Calculated properties

Al2In2PSb3 (space group R3m, #160) / DFT (PBEsol) / D(E) averaged from about 0.2 eV below to about 0.2 eV above E_F 0.053 states/eV per atom / polycrystalline shear modulus in the Voigt-Reuss-Hill approximation 24.20 GPa / polycrystalline Young's modulus (Hill) 62.80 GPa / stiffness matrix element C11 84.94 GPa / stiffness matrix element C12 35.85 GPa / stiffness matrix element C13 30.47 GPa
Ni8MoCr (space group P4/m, #83) / r2SCAN meta-GGA / D(E) averaged from about 0.2 eV below to about 0.2 eV above E_F 1.099 states/eV per atom
CoRhF6 (space group R-3) / DFT (PBEsol) / D(E) averaged from about 0.2 eV below to about 0.2 eV above E_F 0.660 states/eV per atom / electron spin polarization in an energy window around E_F -89.64 % / polycrystalline shear modulus in the Voigt-Reuss-Hill approximation 35.13 GPa / polycrystalline Young's modulus (Hill) 82.33 GPa / stiffness matrix element C11 77.55 GPa / stiffness matrix element C12 -1.78 GPa
YMg5 (space group Cmmm, #65) / AM05 / D(E) averaged from about 0.2 eV below to about 0.2 eV above E_F 0.605 states/eV per atom
PdZr6Si2 (space group P-62m, #189) / optB88-vdW / D(E) averaged from about 0.2 eV below to about 0.2 eV above E_F 1.042 states/eV per atom
Al4AsSbBi2 (space group P2/m, #10), 0.5 GPa / N12 / D(E) averaged from about 0.2 eV below to about 0.2 eV above E_F 0.404 states/eV per atom
InSn2Au3 (space group P-6m2, #187) / DFT (PBEsol) / D(E) averaged from about 0.2 eV below to about 0.2 eV above E_F 0.319 states/eV per atom / ħω_p (directional average) 6.129 eV / free-carrier plasma energy in the ab plane 6.493 eV / ħω_p,c 5.325 eV / ρ_0λ averaged over transport directions 13.30 10⁻¹⁶ Ω m² / basal-plane resistivity scaling figure of merit (ρ_0λ) 12.09 10⁻¹⁶ Ω m²
Cu4AgCa (space group F-43m, #216) / r2SCAN meta-GGA / D(E) averaged from about 0.2 eV below to about 0.2 eV above E_F 0.461 states/eV per atom / ħω_p (directional average) 5.382 eV / ρ_0λ averaged over transport directions 11.81 10⁻¹⁶ Ω m²
PtPd (space group P-6m2) / AM05 / D(E) averaged from about 0.2 eV below to about 0.2 eV above E_F 2.007 states/eV per atom / average Fermi velocity 2.796 10⁵ m/s / E − E(CuPt-type) 52.36 meV per atom
rhombohedral perovskite CuLaO3, uniaxial [0001] strain of -1.2% / HSE06 hybrid DFT / D(E) averaged from about 0.2 eV below to about 0.2 eV above E_F 0.194 states/eV per atom
ZnAuNiSr (space group R3m, #160) / OFR2 / D(E) averaged from about 0.2 eV below to about 0.2 eV above E_F 0.440 states/eV per atom / average Fermi velocity 5.478 10⁵ m/s
GaAu2Ti3 (space group P4/mmm, #123) / DFT (PBEsol) / D(E) averaged from about 0.2 eV below to about 0.2 eV above E_F 1.036 states/eV per atom / ħω_p (directional average) 5.027 eV / free-carrier plasma energy in the ab plane 5.766 eV / ρ_0λ averaged over transport directions 8.054 10⁻¹⁶ Ω m² / basal-plane resistivity scaling figure of merit (ρ_0λ) 6.037 10⁻¹⁶ Ω m² / ρ_0 × λ (∥ c) 24.29 10⁻¹⁶ Ω m²
Al2MoW (space group Pm, #6) / r2SCAN meta-GGA / D(E) averaged from about 0.2 eV below to about 0.2 eV above E_F 0.470 states/eV per atom / ħω_p (directional average) 5.214 eV / ρ_0λ averaged over transport directions 10.92 10⁻¹⁶ Ω m²
Zr3Mg (space group Pmm2, #25) / r2SCAN meta-GGA (remark: doubtful: the average over energy may be far from the value at the Fermi level itself, and can even change the other way) / D(E) averaged from about 0.2 eV below to about 0.2 eV above E_F 1.051 states/eV per atom
Zn2Co2Ge (space group P-3m1, #164) / SCAN / D(E) averaged from about 0.2 eV below to about 0.2 eV above E_F 0.558 states/eV per atom
Mo5Nb2Ta (space group I4/mmm, #139), -1.5% biaxial (001) strain at constant perpendicular cell length / DFT (PBEsol) / D(E) averaged from about 0.2 eV below to about 0.2 eV above E_F 0.521 states/eV per atom / strain energy E_s 13.44 meV per atom / average in-plane stress (σ_xx + σ_yy)/2 (tensile > 0) -9.278 GPa
AuTa2Zr2 (space group I4/mmm, #139) / LDA+SOC / D(E) averaged from about 0.2 eV below to about 0.2 eV above E_F 0.972 states/eV per atom
Ga2Hf (space group Cmcm, #63) / HSE06 hybrid DFT / D(E) averaged from about 0.2 eV below to about 0.2 eV above E_F 0.402 states/eV per atom
Hf4InGa (space group C2/m), on the lattice of Ti4InGa / DFT-LDA / D(E) averaged from about 0.2 eV below to about 0.2 eV above E_F 0.554 states/eV per atom
TiAgAl3 (space group P3m1), on the lattice of TiCuAl3 / r²SCAN+rVV10+SOC / D(E) averaged from about 0.2 eV below to about 0.2 eV above E_F 0.535 states/eV per atom
Ge3C (space group P63mc) / HISS / D(E) averaged from about 0.2 eV below to about 0.2 eV above E_F 0.048 states/eV per atom
WV2 (space group Fd-3m), on the lattice of TaV2 / LAK / D(E) averaged from about 0.2 eV below to about 0.2 eV above E_F 0.496 states/eV per atom
Y3ZnN (space group Pmmm, #47), lattice fixed to that of MgY3N / DFT-LDA / D(E) averaged from about 0.2 eV below to about 0.2 eV above E_F 0.755 states/eV per atom
AlRh2Mo (space group P4/mmm, #123) / WC+SOC / D(E) averaged from about 0.2 eV below to about 0.2 eV above E_F 0.394 states/eV per atom / average Fermi velocity 5.052 10⁵ m/s